Ti₃Co [Pm3̄m] was studied in DFT (PBE), where its electronic DOS in a window of about ±0.4 eV centered on the Fermi energy equals 1.708 states/eV per atom.